bare La2O3(0001) in its hexagonal polymorph, ordered monolayer of the alcohol C4H10O (R-OH → RO* + H*, R = butyl, H* on a surface anion); rev-vdW-DF2 (remark: this kind of calculation missed its lab check; at one density or more, includes a rearrangement of the surface); grafting density giving the lowest per-molecule energy (of 2.99, 3.74 and 4.99): 3.74 molecules/nm²
clean germanium (001) surface with a 2×1 reconstruction, reaction SnH4(g) → SnH3* + H* (dissociative adsorption) at the two atoms of one dimer (bare Ge and bare Ge), lateral cell area of 2.56 nm²; transition-state theory on RPBE//r2SCAN+rVV10 (remark: r2SCAN+rVV10 missed its lab check on barriers; a barrierless path may exist); base-10 logarithm of the per-site rate (s⁻¹, per free site) of barrier crossing from the gas at 1 Torr and 300 °C: -0.2; base-10 logarithm of the per-site rate (s⁻¹, per free site) of barrier crossing from the gas at 1 Torr and 400 °C: 0.2; base-10 logarithm of the per-site rate (s⁻¹, per free site) of barrier crossing from the gas at 1 Torr and 500 °C: 0.5
pseudomorphic Si0.5Ge0.5 on Si(001), Ge atom (bonded to 2 Si at 2.41 Å and 1 Ge at 2.58 Å; 2.1 Å from the defect's centre; 0.6 Å into the Si0.5Ge0.5 from the interface) at a Ge vacancy (charge 0; 2.1 Å into the Si0.5Ge0.5 from the interface) in a stack; hybrid DFT (HSE06) (remark: one small model of the interface); ground-state intrinsic atomic orbital (IAO) charge on the germanium atom: -0.07 e
copper in Fm-3m, pair of substitutional Co and P atoms on the Cu sublattice, cell with 108 lattice sites, actual separation 2.44 Å, nominal site separation 2.53 Å, 4 mutual host neighbours; DFT (r2SCAN); closest P-Cu contact: 2.51 angstrom; distance of the phosphorus atom from its nominal lattice position: 0.04 angstrom
S on O's site near the interface of amorphous HfO2 on monolayer MoS2, 1.4 Å into the amorphous HfO2 from interface 2, at a site bonded to 3 Hf; TASK (remark: one site in one model; the glass itself may hold the carrier; includes a wider rearrangement of the stack; its depth differs with its charge; the same calculation in HSE06 missed its lab check); +4/+2 transition energy above the valence-band top of single-layer MoS2: 0.70 eV
Co(acac)3 adsorbed on Co/Si-terminated CoSi(100) precovered with 1.9 N(CH3)2 per nm², 1.56 nm² cell, acac: acetylacetonate; optB88-vdW//rev-vdW-DF2 (remark: the same calculation in rev-vdW-DF2 missed its lab check on clean surfaces); adsorption energy, with more negative values meaning stronger binding: -1.36 eV; E_ads − E_ads(clean surface), positive if weaker: 0.96 eV
aqueous Si-Ge scission with F⁻ as the etching species (SiH2(GeH3)-GeH3 cluster for SiGe), with 4 extra explicit water molecules and 1 M etchant, via an associative route; PBE0-D3(BJ)/SMD//B3LYP-D4 (remark: this method missed its lab check; the change with temperature is unreliable; ωB97M-V's barriers for Ge and SiGe are far above those from measured etch rates); log10 of the pseudo-first-order Eyring rate constant per bond in s⁻¹ at 80 °C and 1 mol/L etchant: -1.1
P-substituted ZnSe (F-43m, Se-site dopant fraction 6.25%, dopant concentration 1.4×10²¹ cm⁻³), neutral dopants on a regular lattice, r2SCAN cell of the dopant-free crystal, SOC off; DFT (r2SCAN) (remark: not checked against measurements); ΔE on doping of the lowest split VBM level: -0.558 eV; spectral weight w of the lowest-lying state split from the VB edge: 9 %; energy of the second-lowest VBM-derived level in the doped crystal relative to the undoped VBM: 0.196 eV; spectral weight w of the second-lowest-lying state split from the VB edge: 89 %
lone vanadium adatom on suspended monolayer 1H-TaS2 with one oxygen dopant replacing an S atom of the upper face, transition state for permeation through the layer; rev-vdW-DF2; shortest vanadium–tantalum distance: 2.57 angstrom; ΔE_def(sheet): 4.28 eV
oxidative addition Ru(CO)4(g) + HF(g) → RuHF(CO)4(g); ωB97M-V//ωB97X-D3(BJ) (remark: this method missed its lab check on transition metals' reaction enthalpies); enthalpy of reaction at 298 K: -79.5 kJ/mol; Gibbs free energy of reaction at 100 °C and 1 bar: -26.8 kJ/mol; Gibbs free energy of reaction at 200 °C and 1 bar: -12.7 kJ/mol; Gibbs free energy of reaction at 300 °C and 1 bar: 1.5 kJ/mol; Gibbs free energy of reaction at 400 °C and 1 bar: 15.5 kJ/mol
nickel monosilicide in Pnma, Br diffusing interstitially, relaxed state Br sitting on a Si site, Si expelled, highest migration saddle along [010], Br surrounded by 3 Ni and 3 Si, host Ni and Si atoms moved off lattice positions; DFT (r2SCAN); lower Br vibrational frequency ħω normal to the jump path in a rigid host lattice: 20 meV; upper local-mode energy ħω_⊥ of bromine transverse to the path (frozen host): 24 meV
W/WSi2(112) (adatom, Si-terminated tetragonal substrate, preadsorbed Si at 14.5 nm⁻²), lateral cell area: 1.24 nm²; RPBE//rev-vdW-DF2 (remark: the same calculation in rev-vdW-DF2 missed its lab check on clean surfaces; an adsorbed state may be short-lived; the search may have missed a lower arrangement of the layer); formation energy with solid elemental W as reference: 0.56 eV; E_ads − E_ads(clean surface), positive if weaker: -0.75 eV
gas-phase dissociative ionization e⁻ + NbHEt4 → NbEt4⁺ (rearranged) + H + 2 e⁻; PBE0-D3(BJ)//ωB97X-D3(BJ) (remark: not checked against measurements); thermochemical reaction threshold ΔE(0 K): 7.88 eV
amorphous oxide of In and Zn in the atomic ratio 1:2, Zn atom (with a share of the trapped electrons; neighbours O at 1.98, 2.03 and 2.04 Å; nearest metal Zn at 2.35 Å; 2.24 Å from the defect) at interstitial H (charge -1; as a hydroxyl; nearest metals Zn at 2.2 Å, In at 2.5 Å, Zn at 2.5 Å, Zn at 2.6 Å and Zn at 2.7 Å); r2SCAN ΔSCF (remark: not checked against measurements; a learned potential made the glass; it may ionize in a larger cell; metals trap two of the electrons, and in HSE06 such forms are almost never as stable as charge +1; includes a lasting rearrangement of the glass; without the cell's charged background, about 0.2 eV higher per unit of positive charge); core-electron binding energy shift ΔCEBE of Zn 2p from the Zn mean in the defect-free film: -0.20 eV
amorphous In-Ga-Zn-O (In:Ga:Zn = 2:3:1), H atom (neighbours Ga at 1.53 Å (which has 3 O); nearest O at 2.26 and 2.64 Å) at an O vacancy with one H 3.0 Å away (charge -1; as H on metal; the missing O was bonded to 2 Ga and 1 Zn; the metals nearest to the vacant site are Zn at 1.8 Å, In at 2.0 Å, In at 2.5 Å, Ga at 3.3 Å and Ga at 3.5 Å); HSE06 on r2SCAN geometries (remark: such values missed their lab check, which had only other elements; a learned potential made the glass; metals trap two of the electrons, and in HSE06 such forms are almost never as stable as charge +1; includes a lasting rearrangement of the glass); electric quadrupole coupling constant C_Q of the ²H nucleus: 0.086 MHz; asymmetry parameter of the nuclear quadrupole interaction: 0.05
clean germanium (001) surface with a 2×1 reconstruction, reaction SiHCl3(g) → SiCl3* + H* (dissociative adsorption; SiCl3 goes to the Sn atom and H to the Ge atom) at the two atoms of one dimer (bare Ge and bare Sn), lateral cell area of 2.56 nm²; RPBE//r2SCAN+rVV10 (remark: not checked against measurements); adsorption energy before reaction (negative if bound): 0.27 eV; E(product) − E(separated reactants): -0.42 eV